1. vacancy-compensated Gd-doped HfO$_{2}$ in the antipolar Pbca structure, 12.5% Gd on cation sites, 3.12% V_O on O sites, epitaxially strained to the (111) plane of the polar phase at 0% biaxial strain, in its own lowest-energy orientation, single Hf$_{28}$Gd$_{4}$O$_{62}$ SQS: r2SCAN+rVV10 effective coordination number (ECN) of Gd 6.7, average bond length l$_{av}$ of Gd 2.313 Å, effective coordination number (ECN) of Hf 6.6, average bond length l$_{av}$ of Hf 2.125 Å, effective coordination number (ECN) of O 3.4, average bond length l$_{av}$ of O 2.137 Å
2. anatase TiO$_{2}$ supercell of 16 formula units with 1 Ti replaced by Gd and 1 H added interstitially, lowest-energy configuration found, zero stress, space group Pm: r2SCAN+rVV10 (remark: not checked against measurements) ECN of Gd 5.9, largest gadolinium shift from the ideal position 0.01 Å, largest oxygen shift from the ideal position 0.61 Å, mean distance between hydrogen and its coordinating neighbours 0.971 Å, minimum H bond distance d$_{min}$ 0.971 Å, ECN of H 1
3. P42/nmc tetragonal ZrO$_{2}$, Gd on 12.5% of cation sites, compensating O vacancies on 3.12% of O sites, epitaxially strained to the (001) plane of the polar phase at +2% biaxial strain, in its own lowest-energy orientation, single Zr$_{28}$Gd$_{4}$O$_{62}$ SQS: r2SCAN+rVV10 (remark: the tetragonal cell is distorted, and is tetragonal only on average) effective coordination number (ECN) of Gd 7.2, average bond length l$_{av}$ of Gd 2.368 Å, effective coordination number (ECN) of Zr 6.1, average bond length l$_{av}$ of Zr 2.135 Å, effective coordination number (ECN) of O 3.2, average bond length l$_{av}$ of O 2.154 Å